| Compound | Case | Functional | Shortest Al-Ru distance from the antisite atom [Å] | Shortest Al-Al distance from the antisite atom [Å] | Voronoi volume of the Al antisite atom [Å³] |
|---|---|---|---|---|---|
| RuAl (CsCl prototype), Σ5 (210)[001] symmetric tilt GB, Al on Ru site | energetically preferred site, antisite coverage of one per 1.19 nm² | DFT (r2SCAN) | 2.47 | 2.56 | 14.7 |